Computed values

| compound | system | theory | total spin magnetic moment of the cell [μB] |
|---|---|---|---|
| zinc-blende CdS | carbon replacing sulfur, 1 in 16 | r2SCAN | 1.998 |